Calculated properties

At the rev-vdW-DF2 level, AlH(CH3)2Cl adsorbed on Al/Co-terminated CoAl(110) (remark: some starts fell apart, so it may be short-lived) shows a minimum bond length from adsorbed-species aluminum to surface cobalt of 2.54 Å, a shortest Al(adsorbate)–Al(surface) bond length of 3.08 Å, a minimum bond length from adsorbed-species chlorine to surface cobalt of 2.32 Å, a minimum bond length from adsorbed-species hydrogen to surface cobalt of 1.53 Å, a d_Al–C of the adsorbed species of 1.97 Å and a d_Al–Cl of the adsorbed species of 2.52 Å. According to rev-vdW-DF2, AlCl2/Co(0001) (remark: some starts fell apart, so it may be short-lived) has a minimum bond length from adsorbed-species aluminum to surface cobalt of 2.42 Å, a minimum bond length from adsorbed-species chlorine to surface cobalt of 2.45 Å and a maximum Al–Cl bond distance in the adsorbate of 2.25 Å.